formula, symmetry, method, remark, ΔE_f [eV/atom]
NbO10Ta3, Pm, PBE, -, -2.8
B3InO6, C2, PBEsol, doubtful: it includes the strain energy of another functional's geometry, -2.2
InGa3Te4, P3m1, PBE+D3(BJ), -, -0.3
ZnGeVO4, Pnma, PBE+U, -, -2.0